GGA-PBE predicts that the (11-20) surface of AgCrTe2 in R3m (8.2 Å film) has a γ_surf of 0.33 J/m^2.
r²SCAN gives a neutral O interstitial in TiZrN2 in P4/mmm (32-atom cell, from the pure elements) an E_form of -0.42 eV.
vdW-DF-C09 predicts that skutterudite LaRu4P12 has an electronic DOS in a window of about ±0.4 eV centered on the Fermi energy of 0.229 states/eV per atom.
LDA predicts that a 2D sheet of AlGa2Se2S has an electron affinity χ of 3.79 eV.
SevenNet-0 (machine-learned potential) predicts that Nb2Mn (0001) in P-3m1 (5.7 Å film) has a γ_surf of 2.33 J/m^2.
GGA-PBE predicts that a neutral chromium monovacancy (V_{Cr}) in magnesium chromite in I41/amd (28-atom cell) has an average displacement of first-nearest-neighbor atoms away from the defect site of 0.187 Å and a largest displacement magnitude among host-lattice atoms of 0.268 Å.
GGA-PBEsol gives Ca3GeS in Imma a formation energy from the elements of -1.13 eV atom⁻¹.
GGA-PBE predicts that Cs2PdC2 (11-20) in P-3m1 (8.6 Å film) has a calculated minimum vertical band gap of 1.318 eV.